Computed values

When rutile VO2 (P42/mnm) is calculated with r²SCAN+U, the shortest V–O distance is 1.88 Å.
When NbRh<sub>5</sub>Si (P4/mmm) is calculated with r2SCAN, the Re ε<sub>r</sub> at 633 nm wavelength is 10 and the imaginary part of the relative permittivity at 633 nm is 26.
We ran r²SCAN shifted to the HSE06 gap on RbMgRhF<sub>6</sub> (Imma) and found that its static refractive index n(0) is 1.54, its high-frequency dielectric constant is 2.37, its index of refraction n for 589 nm light is 1.56, its Δn (long-wavelength limit) is 0.065, its birefringence (λ = 589 nm) is 0.087 and its V<sub>d</sub> is 33.
When SrMoAsO<sub>6</sub> (P312) is calculated with r²SCAN+U, the mean atomic volume is 13.4 Å³/atom.
We ran r2SCAN on Zr<sub>2</sub>CoAs (Amm2) and found that its unsigned quadrupole coupling constant (QCC) of As is 22.6 MHz and its highest zero-field quadrupole resonance frequency of the As nuclei is 12.0 MHz.
When PtAu<sub>3</sub> (C2/m) is calculated with r2SCAN, the absorption cross section per unit volume of a small sphere in water from 400 to 700 nm is 21 μm²/μm³ and the absorption cross section per unit volume of a small sphere in water from 700 to 1350 nm is 4.5 μm²/μm³.
We ran r2SCAN on BaAu<sub>5</sub>Ga<sub>3</sub> (Cmcm) and found that its interband part of Im ε(ω) at a photon energy of 0.5 eV is 74, its interband part of Im ε(ω) at a photon energy of 0.75 eV is 55, its interband part of Im ε(ω) at a photon energy of 1 eV is 47, its interband part of Im ε(ω) at a photon energy of 1.25 eV is 40, its interband part of Im ε(ω) at a photon energy of 1.5 eV is 33 and its interband part of Im ε(ω) at a photon energy of 2 eV is 16.
We ran r²SCAN+rVV10 on Cs<sub>4</sub>MgCl<sub>6</sub> (R-3c) and found that its hole eff. mass (ab plane) is 17 m_0 and its hole effective mass along c is 21 m_0.
When Y<sub>2</sub>FeC<sub>2</sub> (C2/m) is calculated with r2SCAN, the C46 is -3.1 GPa.
When Sc4GaC2Bi (P-6m2) is calculated with r2SCAN, the mean atoms-in-molecules (AIM) basin volume for Sc is 10.9 Å3, the mean atoms-in-molecules (AIM) basin volume for Ga is 30.2 Å3, the mean atoms-in-molecules (AIM) basin volume for C is 18.4 Å3 and the mean atoms-in-molecules (AIM) basin volume for Bi is 33.4 Å3.
We ran r2SCAN on PdU2S4 (Fdd2) and found that its sulfur 3p band centre (filled states only, valence band top at zero) is -3.67 eV.
When Ho<sub>5</sub>Au<sub>2</sub>Sb (I4/mcm) is calculated with r2SCAN, the bare intraband plasma frequency ħω_p is 2.29 eV, the minimum unscreened plasma energy over polarizations is 2.08 eV, the lowest plasmon energy ħω_pl is 13.68 eV, the plasmonic quality factor −ε<sub>1</sub>/ε<sub>2</sub> at 633 nm is 0.26, the fraction of incident sunlight absorbed by an opaque specimen is 46 % and the visible light transmission (VLT) through a 10 nm film is 37 %.
We ran r2SCAN on Zr2GeSi (P21/m) and found that its product of resistivity and electron mean free path along the least favourable axis is 41.5 ×10⁻¹⁶ Ω m².
We ran r2SCAN on Zr2AlSi3 (Amm2) and found that its Zr 4d PDOS at E<sub>F</sub> (states/eV/Zr atom) is 0.51, its Al 3p PDOS at E<sub>F</sub> (states/eV/Al atom) is 0.12 and its Si 3p PDOS at E<sub>F</sub> (states/eV/Si atom) is 0.094.
We ran r2SCAN on Sr2Au4In5 (Immm) and found that its Re ε<sub>r</sub> at 633 nm wavelength is -15 and its imaginary part of the relative permittivity at 633 nm is 21.
We ran r2SCAN on Ba<sub>2</sub>BiAmO<sub>6</sub> (C2/m) and found that its E<sub>hull</sub> is 0.0 meV per atom, its cohesive energy of the solid is 5.12 eV/atom, its density ρ is 8.15 g/cc and its formation energy per atom including spin-orbit coupling is -2.552 eV/atom.
When C<sub>13</sub>H<sub>20</sub>BrNO<sub>4</sub> (P-1) is calculated with r²SCAN+rVV10, the unsigned quadrupole coupling constant (QCC) of Br is 506 MHz and the highest zero-field quadrupole resonance frequency of the Br nuclei is 253 MHz.
We ran r2SCAN on C<sub>22</sub>H<sub>24</sub>N<sub>2</sub>O<sub>18</sub> (P-1) and found that its r²SCAN energy gap without spin-orbit interaction is 3.26 eV.
We ran r2SCAN on YCo<sub>3</sub>Ni<sub>2</sub> (P6/mmm) and found that its main component V<sub>zz</sub> of the EFG tensor at Ni is 0.07 ×10²¹ V/m², its Ni quadrupolar asymmetry parameter η<sub>Q</sub> is 0.00, its unsigned quadrupole coupling constant (QCC) of Ni is 0.261 MHz and its highest zero-field quadrupole resonance frequency of the Ni nuclei is 0.131 MHz.
We ran r2SCAN on Ni6Si2B (P-62m) and found that its bulk modulus K is 235 GPa.
When CuV3O8 (P-1) is calculated with HSE06, the magnitude of the largest V magnetic moment within atomic spheres is 0.76 μB and the magnitude of the largest Cu magnetic moment within atomic spheres is 0.74 μB.
We ran r2SCAN on In12Sn3Sb (P4/mmm) and found that its interband part of Im ε(ω) at a photon energy of 0.5 eV is 152, its interband part of Im ε(ω) at a photon energy of 0.75 eV is 81, its interband part of Im ε(ω) at a photon energy of 1 eV is 59, its interband part of Im ε(ω) at a photon energy of 1.25 eV is 44, its interband part of Im ε(ω) at a photon energy of 1.5 eV is 34 and its interband part of Im ε(ω) at a photon energy of 2 eV is 23.
When Ti<sub>4</sub>AlAsN<sub>2</sub> (P-6m2) is calculated with r2SCAN, the ΔH<sub>f</sub> is -1.33 eV/atom.
When Ca<sub>3</sub>Ga<sub>2</sub>Ge<sub>4</sub> (C2/m) is calculated with r2SCAN, the theoretical energy gap is 0.00 eV.